Relaxed structures from a DFT study of the gas-phase ligand exchange ReCl5 + SiH3N(CH3)2 → Re(N(CH3)2)Cl4 + SiH3Cl

They can include metastable forms and fragments. Learned potentials proposed many of the starting structures.

The products' complex (2 C, 5 Cl, 9 H, 1 N, 1 Re and 1 Si atoms, triplet), relaxed in ωB97X-D3(BJ):
19
pbc="F F F"
Re 1.558 1.093 -0.215
Cl 3.452 1.212 1.012
Cl 0.131 2.409 -1.373
Cl -2.381 -0.181 -0.465
Cl 2.879 0.949 -2.101
Cl 0.35 1.621 1.694
C 0.744 -1.448 0.934
H 1.173 -2.451 0.785
H 1.199 -0.98 1.812
H -0.344 -1.524 1.08
N 1.008 -0.653 -0.27
C 0.8 -1.385 -1.524
H 0.649 -0.69 -2.355
H -0.092 -2.019 -1.409
H 1.683 -2.012 -1.729
Si -3.072 1.283 0.823
H -2.726 0.881 2.202
H -4.544 1.321 0.656
H -2.469 2.574 0.445

The reactants' complex (2 C, 5 Cl, 9 H, 1 N, 1 Re and 1 Si atoms, triplet), relaxed in ωB97X-D3(BJ):
19
pbc="F F F"
Re -1.783 0.42 -0.599
Cl -2.554 -0.106 1.477
Cl -2.061 -1.799 -1.142
Cl -1.394 2.584 -0.026
Cl -0.953 0.713 -2.699
Cl -3.877 0.941 -1.299
C 1.37 0.79 -0.624
H 2.359 0.636 -0.164
H 1.401 0.462 -1.668
H 1.12 1.858 -0.593
N 0.346 0.009 0.135
C 0.524 0.348 1.579
H 0.218 1.387 1.756
H -0.087 -0.313 2.202
H 1.584 0.23 1.853
Si 0.81 -1.735 -0.038
H 2.203 -1.768 0.485
H 0.822 -2.098 -1.465
H -0.05 -2.557 0.829
